compound; space group; system; functional; average nearest-neighbor distance ⟨dNN⟩ [Å]; mean distance d_avg of the 4 nearest atoms from the Ti site [Å]
Ti3SiGe4; No. 156; lattice fixed to that of Sn3SiGe4; r2SCAN; 2.558; 2.605